First-principles data

According to r²SCAN+rVV10, the ligand transfer F* + Si(CH3)3(NMe2) → NMe2* + SiF(CH3)3, which hands NMe2 to a top Si atom (originally bonded to 3 O and 1 F) on amorphous SiO2 with 4.1 F per nm² (1.45 nm² cell) (remark: one patch of a glass that a learned potential made; the surface is metastable, as it has a lower form) has a N-Si distance at the transition state (a bond that the reaction forms) of 1.82 Å, a Si-F distance at the transition state (a bond that the reaction forms) of 1.92 Å, a Si-N distance at the transition state (a bond that the reaction breaks) of 2.08 Å, a F-Si distance at the transition state (a bond that the reaction breaks) of 1.88 Å and a lower bound on the transition state's imaginary frequency of 126 cm-1.